DFT results

Calculations on cubic CoKCsF<sub>6</sub> [F-43m] with hybrid DFT (HSE06) yield a calculated band gap of 3.9 eV.

With vdW-DF3-opt2, we obtain for MgTeO3 [R-3] a magnetic moment of 0.0 μB per atom.

Calculations on tetragonal VMnO<sub>4</sub> [I-4m2] with r2SCAN+U yield a density of 4.40 g/cm³ and a states at Fermi level of 0.185 per eV per atom.

With r2SCAN+U, we obtain for cubic magnesium molybdate [F-43m] a density of 1.97 g/cm³ and an energy above competing phases of 68 meV/atom.